CaTa<sub>2</sub>Al<sub>4</sub> (space group I4/mmm, no. 139)
functional: DFT-r2SCAN
volume: 18.7 Å³ per atom

CoPt9In2 (space group P4/mmm)
functional: DFT-r2SCAN
formation energy: -0.32 eV per atom

BaPbSn<sub>2</sub>Se<sub>4</sub> (space group P2/m, no. 10)
functional: r2SCAN+rVV10
electron mass (along b): 0.12 m_e
electron mass (along [101]): 0.12 m_e
electron mass (along [10−1]): 0.65 m_e

LaMg2Ni9 (space group R-3m)
functional: DFT-r2SCAN
states at the Fermi level per eV per atom of its element (La 5d): 0.30
states at the Fermi level per eV per atom of its element (La 4f): 0.059
states at the Fermi level per eV per atom of its element (Ni 3d): 0.70

CaBePu<sub>2</sub>N<sub>4</sub> (space group Cmcm, no. 63)
functional: DFT-r2SCAN
calculated band gap: 0.00 eV

BaMnPuO6 (space group P-31c)
functional: DFT-r2SCAN
mean electron effective mass: 19.00 electron masses

HfRu3Al2 (space group P4/mmm)
functional: DFT-r2SCAN
unscreened plasma energy of free electrons: 5.86 eV
least unscreened plasma energy over polarisations: 5.55 eV
lowest plasmon: 22.24 eV
sunlight absorbed by an opaque piece: 46 %
daylight through a 10 nm film: 34 %
width of hyperbolic range: 0.00 eV

TiTa<sub>4</sub>S<sub>8</sub> (space group P6<sub>3</sub>/mmc, no. 194)
functional: DFT-r2SCAN
calculated band gap with spin-orbit coupling: 0.00 eV

Tutton salt Tl<sub>2</sub>Ni(SO<sub>4</sub>)<sub>2</sub>·6H<sub>2</sub>O
functional: r2SCAN+U
effective density of valence states at 300 K: 6e+20 per cm³
distance to the next valence band of its spin: 0.00 eV
distance to the valence top of the other spin: 0.04 eV

ScPaTiO<sub>6</sub> (space group P-31c, no. 163)
functional: DFT-HSE06
calculated least direct gap: 4.41 eV
calculated band gap with spin-orbit coupling: 4.30 eV
calculated least direct gap with spin-orbit coupling: 4.37 eV

Sc<sub>6</sub>Co<sub>5</sub>Ga (space group Immm, no. 71)
functional: DFT-r2SCAN
electrons per atom (filled shells, Ga 4p): 2.9
band centre from the Fermi level (filled shells, Ga 4p): -2.21 eV

C18H15AlCl3P (space group #2)
functional: r2SCAN+rVV10
electrons per atom (filled shells, Al 3p): 1.5
electrons per atom (filled shells, C 2p): 3.1
electrons per atom (filled shells, P 3p): 3.0
electrons per atom (filled shells, H 1s): 0.7
band centre from the valence band top (filled shells, H 1s): -5.06 eV
electrons per atom (filled shells, Cl 3p): 5.5